Simulation summary

lithium tin bromide LiSnBr3 (R3c, rhombohedral)
functional: r2SCAN+rVV10
max. k_t²: 33.9 %
maximum longitudinal piezoelectric stress coefficient: 1.25 C m⁻²
maximum e31,f: 1.14 C m⁻²
maximum energy harvesting figure of merit e31,f²/ε: 5.5 GPa
hydrostatic charge constant (dh): 58.3 pC/N
minimum principal piezoelectric strain coefficient for a field along the polar axis: 14.9 pC/N

Cu3Au-type TiZn3
functional: DFT-r2SCAN
computed band gap Eg: 0.00 eV